| Formula | Space group | Functional | Bulk elastic modulus [GPa] |
|---|---|---|---|
| CaPbTe<sub>2</sub> | #166 | DFT-LDA | 46 |